Simulation summary

Q: What does HSEsol give for Ba2ScRuO6 (Fm-3m) (remark: not the ground state)?
A: The volume is 13 Å³ per atom.

Q: What does PET-MAD-S 1.6 (machine-learned potential) give for Si2GeC (C2/m)?
A: The highest zone-centre vibration of the computed cell is 740.8 cm⁻¹ and the energy of mixing from SiGe and SiC in the C2/m structure is 108.3 meV/atom.

Task: estimate the PET-OMat-S (machine-learned potential) result for Cd6SSe5 (No. 156).
Answer: volume 29 Å³ per atom

Task: estimate the EAM (force field) result for WCo3Al2 (P4/mmm) (+1.5% biaxial strain in the (001) plane) (remark: doubtful: it relaxed to a cell whose proportions differ from the given one's by over 8%).
Answer: lowest optical phonon at the zone centre (negative if imaginary) 89.30 cm⁻¹